PBEsol on HSE06 geometries predicts that a platinum–fluorine defect pair (Pt_{Si}–F_{i}) in diamond cubic Si (charge 0, spin 1/2, about Cs symmetry, nucleus: Si with 3 Si at 2.34 to 2.36 Å and 1 Pt at 2.35 Å, 2.35 Å from the atom with the most spin, mean of 2 alike) (remark: not a gapped ground state in this method; sensitive to the k-mesh; rough, as it's sensitive to the k-mesh; the isotropic part lacks core polarization) has an isotropic hyperfine constant a(²⁹Si) of -44.0 MHz and a ²⁹Si anisotropic hyperfine parameter b (with A∥ = a + 2b) of -10.7 MHz.